DFT results

formula, case, functional, remark, E_act (adsorbed reactants → TS) [eV], transition-state energy minus the sum of the isolated reactant energies [eV], back-reaction barrier [eV]
H-terminated Si(111) (one H per surface Si atom), "etch step (*Si)3Si(OH) + HF(g) → (*Si)2SiF(OH) + *SiH (HF breaking the Si-Si back bond), 1.15 nm² cell", rev-vdW-DF2//r2SCAN+rVV10, r2SCAN+rVV10 missed its lab check on barriers, 1.77, 1.35, 1.79